DFT-PBE gives tetragonal Ti2Nb2C3N (space group I4/mmm) (remark: doubtful: it includes the strain energy of another functional's geometry) a ΔE_mix vs. P4/mmm TiNbN2 and P4/mmm TiNbC2 of -6.637 meV/atom.
DFT-PBE predicts that TiNbCN (space group I-4m2) (remark: doubtful: it includes the strain energy of another functional's geometry) has a ΔE_mix vs. P4/mmm TiNbN2 and P4/mmm TiNbC2 of -34.45 meV/atom.